| Crystal | Symmetry | Theory | Remark | Maximum phonon frequency without LO-TO splitting [cm⁻¹] | Zero-point vibrational energy [eV/atom] | Phonon entropy at 298 K per mole of formula units [J/(mol K)] |
|---|---|---|---|---|---|---|
| c-Si | - | rev-vdW-DF2 | - | 502 | 0.060 | 19.7 |
| RuZn3 | #139 | rev-vdW-DF2 | - | 261 | 0.028 | 139.4 |
| TaCl4 | #12 | rev-vdW-DF2 | - | 391 | 0.035 | 166.1 |
| Hf3P2 | #62 | rev-vdW-DF2 | - | 366 | 0.037 | 155.1 |
| Cu2Al3 | #164 | rev-vdW-DF2 | - | 350 | 0.038 | 146.4 |
| Pd7P3 | #148 | rev-vdW-DF2 | - | 396 | 0.031 | 360.6 |
| monoclinic Nb12O29 | - | rev-vdW-DF2 | has imaginary modes; open d shells are described poorly without a U | 970 | 0.067 | 803.1 |
| Cu5Zn8 | I-43m | rev-vdW-DF2 | - | 242 | 0.026 | 488.1 |
| Mo3Al8 | #12 | rev-vdW-DF2 | - | 421 | 0.048 | 249.4 |
| B2 RuAl | - | rev-vdW-DF2 | - | 347 | 0.043 | 51.6 |
| MoCl4 | #162 | rev-vdW-DF2 | has imaginary modes; open d shells are described poorly without a U | 397 | 0.038 | 155.1 |
| C49 HfSi2 | Cmcm | rev-vdW-DF2 | - | 432 | 0.044 | 77.1 |
| C40 VSi2 | - | rev-vdW-DF2 | - | 446 | 0.055 | 57.8 |
| tetragonal Mo5Si3 | - | rev-vdW-DF2 | - | 466 | 0.044 | 203.2 |
| V7Al45 | #12 | rev-vdW-DF2 | - | 444 | 0.044 | 1295.2 |
| Hf3Al2 | P42/mnm | rev-vdW-DF2 | - | 396 | 0.032 | 178.4 |
| C15 HfZn2 | - | rev-vdW-DF2 | - | 277 | 0.024 | 117.3 |
| CuH | P63mc | rev-vdW-DF2 | - | 1167 | 0.109 | 48.8 |
| V3B2 | #127 | rev-vdW-DF2 | - | 762 | 0.077 | 69.6 |